{"compound": "wurtzite-derived BeCN2", "method": "a calculation of effective masses (r2SCAN on HSE06's structure, without spin-orbit coupling)", "holes' distance to the next band at their edge [eV]": 0.27}
{"compound": "LiZn2BS4", "space_group": "No. 62", "method": "a calculation of effective masses (r2SCAN on HSE06's structure, without spin-orbit coupling)", "holes' distance to the next band at their edge [eV]": 0.05}
{"compound": "MgAlSbTe", "space_group": "No. 31", "method": "r2SCAN+rVV10", "holes' distance to the next band at their edge [eV]": 0.60, "holes' least distance to the next band, among the states near their edge [eV]": 0.08, "distance from the holes' edge to the other spin's [eV]": 0.00}
{"compound": "MgSn(BO3)2", "space_group": "R-3", "method": "a calculation of effective masses (r2SCAN on HSE06's structure, without spin-orbit coupling)", "holes' distance to the next band at their edge [eV]": 0.19}
{"compound": "Pb2SnO4", "space_group": "P42/mbc", "method": "a calculation of effective masses (r2SCAN on HSE06's structure, without spin-orbit coupling)", "holes' distance to the next band at their edge [eV]": 0.00}
{"compound": "Zn3B4O9", "space_group": "No. 35", "method": "a calculation of effective masses (r2SCAN on HSE06's structure, without spin-orbit coupling)", "holes' distance to the next band at their edge [eV]": 0.15}
{"compound": "MgBe3S4", "space_group": "No. 186", "method": "a calculation of effective masses (r2SCAN on HSE06's structure, without spin-orbit coupling)", "holes' distance to the next band at their edge [eV]": 0.00}
{"compound": "NdCuO2", "space_group": "No. 166", "method": "DFT-r2SCAN", "holes' distance to the next band at their edge [eV]": 0.00}